First-principles data

We ran DFT (r2SCAN) on Ga incorporated on the Al sublattice (Ga_Al) (site 1 of 5) in Al5 In1 P4 Sb2 in P3m1 (1 in 15) and found that its electronic density of states near the Fermi level (within about 0.4 eV) is 0.090 states/eV per atom. When the (010) surface of Ca2ZnNAs in P21/m (5.7 Å film) is calculated with N12 (remark: doubtful: it includes the strain energy of another functional's geometry), the surface energy per unit area is 1.0 J/m^2. We ran hybrid DFT (HSE06) on a (100) slab of N1 Zn1 Zr2 in Cmcm (6.5 Å film) (remark: doubtful: the cells may differ in a second way, such as a distortion that only some of them made, so their differences needn't come from the stated change) and found that its E_vac − EF is 3.4 eV. We ran DFT-LDA on a (10-10) thin film of Br1 Cs1 (about 13 Å thick, with Tl for the outermost Cs) and found that its calculated band-gap energy is 3.4 eV.